| formula | space group | theory | result |
|---|---|---|---|
| CaMgPt$_{2}$Si$_{2}$ | P-3m1, #164 | DFT-r2SCAN | nearest-neighbour bond length d(Pt–Si) 2.43 Å; nearest-neighbour bond length d(Mg–Pt) 2.79 Å; nearest-neighbour bond length d(Ca–Si) 3.22 Å |
| YAuTe$_{2}$ | Cc, #9 | r2SCAN+rVV10 | nearest-neighbour bond length d(Au–Te) 2.68 Å; nearest-neighbour bond length d(Y–Au) 3.03 Å |
| CuFeCr$_{2}$O$_{7}$ | P1, #1 | r2SCAN+U | nearest-neighbour bond length d(Cr–O) 1.65 Å; nearest-neighbour bond length d(Fe–O) 1.92 Å; nearest-neighbour bond length d(Cu–O) 1.93 Å |
| Na2CaZnAs2 | Pmc21 | DFT-r2SCAN | nearest-neighbour bond length d(Zn–As) 2.55 Å; nearest-neighbour bond length d(Na–As) 2.85 Å; nearest-neighbour bond length d(Ca–As) 2.95 Å |